DFT results

1. CaScBi₂ (R3̄m), (101̄0) surface, thickness t = 12.2 Å: PBEsol surface energy 0.8 J/m2
2. Cs₂PuO₂Br₄ (C2/m): r²SCAN maximum atom-resolved spin moment 2.316 μB